Ca4Se3Cl2 [#166] by r²SCAN+rVV10 -> density ρ 3.30 g/cm³, E_hull (compound itself excluded from the hull) 11 meV atom⁻¹, cohesive energy (E_coh) 4.66 eV atom⁻¹
Ba2NbO3N [#63] by r2SCAN -> cell volume per atom 16.3 A^3/atom
Bi6IO12 [#148] by r2SCAN -> calculated electronic band gap 0.30 eV
Al4SiC4 [#186], (10-10)-oriented surface by r²SCAN+rVV10 -> E_surf 2.02 J/m²
ZnPtTeO6 [#163] by HSE06 -> calculated electronic band gap 3.36 eV
pyrochlore Hg2Ru2O7 by r2SCAN -> ΔHf -0.86 eV atom⁻¹
lithium strontium orthophosphate [#169] by SCAN -> density ρ 3.59 g/cm³
olivine cobalt(II) orthosilicate by r²SCAN+U -> net magnetic moment μ 0.00 μB/atom
YNb2O5N [#14] by HSE06 -> calculated minimum direct band gap 3.51 eV
InSnF3 [Cm], (20-1) surface by r²SCAN+rVV10 (remark: perhaps lowered by a distortion) -> E_surf 0.38 J/m²
CaBeSi2Sb4 [#82] by HSE06 -> calculated electronic band gap 0.88 eV
Ca3BN3 [P4/mmm] by r²SCAN+rVV10 -> shear modulus 29 GPa, tensile modulus 79 GPa
InGaSeS [#164] by HSE06 -> net magnetic moment μ 0.00 μB/atom
Pb7GeTe8 [#225] by r²SCAN+rVV10 -> shear modulus 29 GPa, tensile modulus 72 GPa
MnFeB3 [#63], u: 7.0, double counting: fixed, bands: r2scan, kelvin: 600 by r²SCAN+DMFT at 600 K with U = 7 eV and a fixed double counting, paramagnetic -> gap in the paramagnetic DMFT spectral function 0.0 eV, highest DMFT-calculated instantaneous local moment along the quantization axis 2.351 μB
TiMnSb [P4/nmm] by PBEsol+DMFT at 600 K with a fixed double counting -> minimum of the magnetic-ion character at the VBM and at the CBM (DMFT, 0 if gapless or if the gap is set by a wide band) 0.00 %, average long-lived magnetic moment of the Mn atoms from DMFT 2.58 μB
CaAg2S2 [#164] by r2SCAN -> cell volume per atom 20.7 A^3/atom
BaScO3 [#221] by r2SCAN -> density ρ 5.25 g/cm³, E_hull (compound itself excluded from the hull) 101 meV atom⁻¹, cohesive energy (E_coh) 5.96 eV atom⁻¹, density of states at the Fermi energy 0.69 per eV per atom
V5Pt [#12], (110)-oriented surface by r2SCAN -> vacuum work function 3.66 eV
Nb4FeP [#124], (001)-oriented surface by r2SCAN -> E_surf 2.30 J/m²
ilmenite-type zinc tin trioxide [#148] by r2SCAN -> density ρ 6.76 g/cm³, E_hull (compound itself excluded from the hull) 55 meV atom⁻¹, cohesive energy (E_coh) 4.37 eV atom⁻¹
BaCrF5 [#19] by r²SCAN+U -> bulk modulus 49 GPa
ZrMn6Si6 [#191] by r2SCAN -> ΔHf -0.44 eV atom⁻¹
Mg3Hf2Ni2 [#65] by r2SCAN -> shear modulus 43 GPa, tensile modulus 107 GPa